First-principles data

## CoIr3 in Pmmm, on the lattice of CoCu3
PBE results
average DOS within approximately ±0.2 eV of the Fermi level: 0.998 states/eV per atom

## Pt3PdGe2Si2 in Pm
revPBE results
average DOS within approximately ±0.2 eV of the Fermi level: 0.263 states/eV per atom

## ZrTiSi2 in P21/m
PBE results
average DOS within approximately ±0.2 eV of the Fermi level: 0.301 states/eV per atom

## NbAs in Fm-3m
PW91 results
average DOS within approximately ±0.2 eV of the Fermi level: 0.933 states/eV per atom
mean Fermi speed: 5.163 10⁵ m/s

## RuGa in Pm-3m, on the lattice of RuSi
PBE results
average DOS within approximately ±0.2 eV of the Fermi level: 0.808 states/eV per atom
mean Fermi speed: 5.181 10⁵ m/s

## Au2In in P63/mmc
PW91 results
average DOS within approximately ±0.2 eV of the Fermi level: 0.280 states/eV per atom

## In2GaAlSb4 in P3m1, -1.2% biaxial strain in the (11-20) plane
PBE results
average DOS within approximately ±0.2 eV of the Fermi level: 0.025 states/eV per atom
strain energy per atom: 2.566 meV/atom
mean in-plane stress (negative in compression): -1.021 GPa

## NiAsSe3 in C2/m, (001) biaxial strain, ε_∥ = -3.6%, ε_⊥ = 0
rev-vdW-DF2 results
average DOS within approximately ±0.2 eV of the Fermi level: 0.606 states/eV per atom
strain energy per atom: 25.45 meV/atom
mean in-plane stress (negative in compression): -5.770 GPa

## EuCdZnP2 in P3m1, (11-20) in-plane biaxial strain of -3%
PBEsol results
remark: doubtful
average DOS within approximately ±0.2 eV of the Fermi level: 0.338 states/eV per atom
spin polarization near E_F: 81.70 %

## NbCu in P63/mmc
PW91 results
remark: doubtful
average DOS within approximately ±0.2 eV of the Fermi level: 0.672 states/eV per atom

## Cr2SeTe in P4mm, on the lattice of Mn2SeTe
rev-vdW-DF2 results
average DOS within approximately ±0.2 eV of the Fermi level: 0.787 states/eV per atom
mean Fermi speed: 2.212 10⁵ m/s
spin polarization near E_F: 48.09 %
largest atomic spin magnetic moment: 0.356 μB

## Pt2SSeTe2 in Pm
LDA results
average DOS within approximately ±0.2 eV of the Fermi level: 0.332 states/eV per atom